Calculations on Ir2O6Si (Pnma) (spin-paired calculation) with DFT (r2SCAN) yield an atomic volume of 9.6 Å^3/atom.
With r2SCAN+rVV10, we obtain for Ir2NiS4 (Fd-3m) a maximum on-site magnetic moment of 0.68 Bohr magnetons, a saturation magnetisation μ_0M_s of 0.00 T, a magnitude of the spin polarization at the Fermi level of 0.00 % and a FM stabilisation energy against the most favourable competing order of -19.5 meV per magnetic atom.
With hybrid DFT (HSE06), we obtain for AuBaF6 (C2/m) a theoretical Eg^dir of 2.62 eV.
With DFT (r2SCAN), we obtain for AuO2Ru (Cmc21) an enthalpy of formation of -0.81 eV per atom.
With DFT (r2SCAN), we obtain for Ba4IrO7 (C2) a ρ_calc of 6.89 g cm⁻³, an energy relative to competing phases of -34 meV/atom and a cohesive energy (E_coh) of 5.28 eV per atom.
With r2SCAN+rVV10, we obtain for O5Sc2Se (P-1) (spin-paired calculation) a ρ_calc of 3.80 g cm⁻³ and a cohesive energy (E_coh) of 5.81 eV per atom.
With r2SCAN+rVV10, we obtain for Li2MgAs2 (Cmc21) a net spin moment of 0.00 μB/atom.
With r2SCAN+rVV10, we obtain for Tm4LuOsTe4 (Cm) an enthalpy of formation of -1.20 eV per atom.
Calculations on IOPbTl (C2/m) with hybrid DFT (HSE06) yield a theoretical energy band gap of 2.88 eV.
With DFT (r2SCAN), we obtain for MoReOs6 (P-6m2) an enthalpy of formation of -0.07 eV per atom.
With DFT (r2SCAN), we obtain for rock-salt SrTe (Fm-3m) an enthalpy of formation of -2.04 eV per atom.
With GW (G₀W₀@HSE06), we obtain for Bi3RbS5 (Pnma) a theoretical energy band gap of 2.24 eV.
With r2SCAN, calibrated, we obtain for Fe4HfSi2 (Pnnm) (element: Fe) a Mössbauer isomer shift (IS) of iron-57 of 0.06 mm/s.
Calculations on IrO2 (Pa-3) with DFT (r2SCAN) yield a ρ_calc of 12.78 g cm⁻³, an energy relative to competing phases of 82 meV/atom, a cohesive energy (E_coh) of 5.14 eV per atom and an electronic DOS g(EF) of 0.48 per eV per atom. When IrO2 (tetragonal, P42/mnm) is measured, the density is 11.66 g/cm³ and the cohesive energy is 4.6736 eV per atom (0 K).
Calculations on Ag2AlCoF7 (C2/c) with r2SCAN+U yield a modulus of rigidity of 28 GPa and a tensile modulus of 75 GPa.
With DFT (r2SCAN), we obtain for a (103) slab of BOs (I41md) an E_surf of 3.09 J m⁻².
With r2SCAN+rVV10, we obtain for CoCuIn2Se5 (Cmcm) a maximum on-site magnetic moment of 1.66 Bohr magnetons, a saturation magnetisation μ_0M_s of 0.00 T, a magnitude of the spin polarization at the Fermi level of 0.00 % and a FM stabilisation energy against the most favourable competing order of -42 meV per magnetic atom.
With rev-vdW-DF2, we obtain for FNTi (P3m1) an enthalpy of formation of -2.17 eV per atom.
Calculations on B2GeNi5O10 (C2/c) with r2SCAN+U yield an atomic volume of 9.2 Å^3/atom.
Calculations on CuAl2PN4 (Pmn21) with DFT (r2SCAN) yield a modulus of rigidity of 118 GPa and a tensile modulus of 299 GPa.
Calculations on ordered W0.5Mo0.5 (Cmmm) with DFT (r2SCAN) yield a K0 of 297 GPa.
Calculations on a (01-12) slab of Fe3Ge4Ni (R3) with DFT (r2SCAN) yield an E_surf of 1.03 J m⁻².
With DFT (r2SCAN), we obtain for BeOSi3 (P1) an atomic volume of 15.1 Å^3/atom.
Calculations on HfVZn2 (Pmn21) with DFT (r2SCAN) yield an enthalpy of formation of -0.21 eV per atom.